At the HSE06 on r2SCAN geometries level, an O atom (bonded to 1 In, 1 Ga and 1 Zn; 3.33 Å from the defect) at interstitial H (charge -1; as a hydroxyl; nearest metals Ga at 2.3 Å, Ga at 2.5 Å, Zn at 2.8 Å, In at 2.9 Å and In at 3.0 Å) in InGaZnO$_4$ (amorphous) (remark: such values missed their lab check; a learned potential made the glass; it may ionize in a larger cell; metals trap two of the electrons, and in HSE06 such forms are almost never as stable as charge +1; includes a lasting rearrangement of the glass) shows a ¹⁷O quadrupole coupling constant (C_Q) of 5.62 MHz.